Calculated properties

Within r2SCAN + spin-orbit coupling, electrons in BaSrTiSe4 in P21/m is found to have a highest power factor over relaxation time (900 K) of 16 ×10¹⁰ W/(m K² s).

Holes in Hg2GeSiAs4 in I-4 was studied in HSE06 + spin-orbit coupling, where its highest power factor over relaxation time (300 K) equals 6.5 ×10¹⁰ W/(m K² s), its highest power factor over relaxation time (600 K) equals 23 ×10¹⁰ W/(m K² s) and its highest power factor over relaxation time (900 K) equals 44 ×10¹⁰ W/(m K² s).

Within r2SCAN + spin-orbit coupling, electrons in cinnabar-type mercury selenide (remark: The undoped crystal's own electrons and holes change the coefficient by 10 μV/K or more up to 10¹⁸ per cm³ at 900 K, and the second set's often at heavier doping and lower temperature too. Those values hang on the gap, and on giving electrons and holes the same relaxation time. r2SCAN usually makes a gap too narrow. HSE06 gives these bands a gap of 1.40 eV) is found to have a highest power factor over relaxation time (900 K) of 42 ×10¹⁰ W/(m K² s).

Holes in CuCd2GaSe4 in I-42m was studied in HSE06 + spin-orbit coupling, where its highest power factor over relaxation time (with a coefficient of at least 100 microvolt per K, 300 K) equals 7.3 ×10¹⁰ W/(m K² s).

Within HSE06 + spin-orbit coupling, holes in SrY2Si2S8 in Cc (remark: The holes are so heavy that they may hop rather than move in bands, which the calculation assumes) is found to have a highest power factor over relaxation time (300 K) of 6.0 ×10¹⁰ W/(m K² s), a highest power factor over relaxation time (600 K) of 6.6 ×10¹⁰ W/(m K² s) and a highest power factor over relaxation time (900 K) of 8.0 ×10¹⁰ W/(m K² s).

Holes in BaAl2O4 in P6322 was studied in HSE06 + spin-orbit coupling, where its highest power factor over relaxation time (900 K) equals 32 ×10¹⁰ W/(m K² s).

Electrons in BaCaSn in Pnma was studied in r2SCAN + spin-orbit coupling (remark: The undoped crystal's own electrons and holes change the coefficient by 10 μV/K or more up to 10¹⁸ per cm³ at 600 K and up to 10¹⁹ at 900 K, and the second set's often at heavier doping and lower temperature too. Those values hang on the gap, and on giving electrons and holes the same relaxation time. r2SCAN usually makes a gap too narrow. HSE06 gives these bands a gap of 0.57 eV), where its highest power factor over relaxation time (300 K) equals 7.2 ×10¹⁰ W/(m K² s) and its highest power factor over relaxation time (600 K) equals 15 ×10¹⁰ W/(m K² s).

Within r2SCAN + spin-orbit coupling, electrons in Sb4O5Br2 in P21/c is found to have a highest power factor over relaxation time (600 K) of 19 ×10¹⁰ W/(m K² s).

Within r2SCAN + spin-orbit coupling, holes in Bi3InSe6 in R3m (remark: The undoped crystal's own electrons and holes change the coefficient by 10 μV/K or more up to 10¹⁸ per cm³ at 300 K, up to 10¹⁹ at 600 K and up to 10²⁰ at 900 K, and the second set's often at heavier doping and lower temperature too. Those values, of which some even have their sign reversed, hang on the gap, and on giving electrons and holes the same relaxation time. r2SCAN usually makes a gap too narrow. HSE06 gives these bands a gap of 0.29 eV) is found to have a highest power factor over relaxation time (900 K) of 31 ×10¹⁰ W/(m K² s).

Holes in La3YSc4O12 in Pm was studied in r2SCAN + spin-orbit coupling, where its highest power factor over relaxation time (900 K) equals 22 ×10¹⁰ W/(m K² s).

Within HSE06 + spin-orbit coupling, electrons in ZnGeAs2 in P-4m2 is found to have a highest power factor over relaxation time (with a coefficient of at least 100 microvolt per K, 900 K) of 21 ×10¹⁰ W/(m K² s).

Holes in CsAlH4 in Pnma was studied in r2SCAN + spin-orbit coupling (remark: The holes are so heavy that they may hop rather than move in bands, which the calculation assumes), where its highest power factor over relaxation time (600 K) equals 19 ×10¹⁰ W/(m K² s).